{"formula": "In-Ga-Zn oxide (amorphous, 5:1:3 metal atomic ratio)", "case": "O atom (bonded to 1 In, 1 Ga and 2 Zn; 2.97 Å from the defect) at an O vacancy (charge +2; the missing O was bonded to 1 Ga and 2 Zn; nearest metals Zn at 2.4 Å, Ga at 2.5 Å, Zn at 2.7 Å, Zn at 3.0 Å and Zn at 3.4 Å)", "xc": "r2SCAN meta-GGA", "remark": "not checked against measurements; a learned potential made the glass; includes a lasting rearrangement of the glass; without the cell's charged background, about 0.2 eV higher per unit of positive charge; with the core hole its sign may differ", "initial-state O 1s binding-energy shift (relative to its element's mean in the defect-free film) [eV]": 0.25, "initial-state O 1s binding-energy shift (relative to the same atom without the defect) [eV]": 0.34}
{"formula": "low-density amorphous structure of InGaZnO4 at 4.75 grams per cubic centimetre", "case": "O atom (bonded to 2 In and 1 Zn; 3.63 Å from the defect) at interstitial H (charge -1; as a hydroxyl; nearest metals In at 2.7 Å, In at 2.8 Å, In at 2.8 Å, Ga at 2.8 Å and Ga at 2.9 Å)", "xc": "r2SCAN meta-GGA", "remark": "not checked against measurements; a learned potential made the glass; it may ionize in a larger cell; metals trap two of the electrons, and in HSE06 such forms are almost never as stable as charge +1; includes a lasting rearrangement of the glass; without the cell's charged background, about 0.2 eV higher per unit of positive charge; with the core hole its sign may differ", "initial-state O 1s binding-energy shift (relative to its element's mean in the defect-free film) [eV]": -0.02, "initial-state O 1s binding-energy shift (relative to the same atom without the defect) [eV]": 0.31}
{"formula": "In-Ga-Zn oxide (amorphous, 1:1:2 metal atomic ratio)", "case": "O atom (bonded to 2 In and 1 Ga; 1.81 Å from the defect) at interstitial H (charge +1; as a hydroxyl; nearest metals Zn at 2.3 Å, Zn at 2.6 Å, Zn at 2.6 Å, In at 2.7 Å and In at 2.8 Å)", "xc": "r2SCAN meta-GGA", "remark": "not checked against measurements; a learned potential made the glass; without the cell's charged background, about 0.2 eV higher per unit of positive charge; with the core hole its sign may differ", "initial-state O 1s binding-energy shift (relative to its element's mean in the defect-free film) [eV]": 0.08, "initial-state O 1s binding-energy shift (relative to the same atom without the defect) [eV]": 0.21}
{"formula": "amorphous InGaO_x (In/Ga = 2/1)", "case": "O atom (bonded to 3 In; 3.70 Å from the defect) at interstitial H (charge +1; as a hydroxyl; nearest metals Ga at 2.4 Å, In at 2.4 Å, Ga at 2.6 Å, Ga at 2.6 Å and In at 2.8 Å)", "xc": "r2SCAN meta-GGA", "remark": "not checked against measurements; a learned potential made the glass; includes a lasting rearrangement of the glass; without the cell's charged background, about 0.2 eV higher per unit of positive charge; with the core hole its sign may differ", "initial-state O 1s binding-energy shift (relative to its element's mean in the defect-free film) [eV]": 0.14, "initial-state O 1s binding-energy shift (relative to the same atom without the defect) [eV]": 0.03}